{"compound": "germanium (Ge)", "space_group": "P6₃/mmc", "system": "S substituting for Ge at the I3-type (T2) stacking fault on the (0001) plane, net charge 0, measured from its energy on the bulk site", "method": "r2SCAN (VASP)", "remark": "not checked against measurements; a lower structure may be missing", "site energy (1.2 Å from the fault's middle, in hexagonal stacking) [eV]": 0.015, "site energy (2.1 Å from the fault's middle, in cubic stacking) [eV]": 0.050, "site energy (4.5 Å from the fault's middle, in cubic stacking) [eV]": 0.073, "site energy (5.3 Å from the fault's middle, in hexagonal stacking) [eV]": 0.027, "site energy (11.1 Å from the fault's middle, in hexagonal stacking) [eV]": 0.001}